Computed values

[PBEsol] Ga2In2As3P (No. 42), neutral Ga-on-In antisite (Ga_In), biaxially strained by -1% in the (010) plane (tetragonal {100}), cell of 32 atoms, relative to the elemental phases: E_f = -0.3 eV